Computed values

## hydroxylated m-HfO2(001) slab with 7.6 bridge-bonded OH per nm² of surface, O atom (bonded to Mo, and to Hf of the surface) of intact adsorbed MoO2Cl2, coverage 0.95 per nm²
r²SCAN+rVV10 results
O–Mo bond length: 1.75 Å
d(O–Hf_surf): 2.29 Å
z coordinate relative to the highest non-hydrogen atom of the slab without adsorbate: 1.1 Å

## Ga2O3 with an amorphous structure, O atom (of those within 4 Å) whose 1s level changes most at an O vacancy (charge 0)
LAK on r²SCAN geometries results
remark: such values missed their lab check; a learned potential made the glass; some sites include a lasting rearrangement of the glass
average absolute ¹⁷O quadrupole coupling constant C_Q for 33 sites: 5.06 MHz
minimum magnitude of the ¹⁷O quadrupolar coupling constant C_Q over 33 sites: 2.34 MHz
maximum magnitude of the ¹⁷O quadrupolar coupling constant C_Q over 33 sites: 6.92 MHz
site-to-site variation in the absolute ¹⁷O quadrupole coupling constant C_Q (1σ, 33 sites): 0.99 MHz
size of the quadrupole coupling C_Q of ¹⁷O, mean over the 28 sites where it's bonded to 3 Ga: 5.26 MHz